Formula, Symmetry, Theory, Result
MgFr₃H₅, I4/mcm, r2SCAN+rVV10, average net Bader charge per Fr atom 0.78 e; average net Bader charge per Mg atom 1.60 e; average net Bader charge per H atom -0.79 e
Zn₉Ni₂Zr₃, Immm, r²SCAN, average net Bader charge per Zr atom 1.49 e; average net Bader charge per Ni atom -0.58 e; average net Bader charge per Zn atom -0.37 e
Rb4NaPu3O8, C2/m, r2SCAN+U, average net Bader charge per Rb atom 0.81 e; average net Bader charge per Na atom 0.87 e; average net Bader charge per Pu atom 2.23 e; average net Bader charge per O atom -1.35 e
Ti₃Mn₃Sb₂O₁₆, P1, r2SCAN+U, average net Bader charge per Mn atom 1.90 e; average net Bader charge per Ti atom 2.38 e; average net Bader charge per Sb atom 3.07 e; average net Bader charge per O atom -1.19 e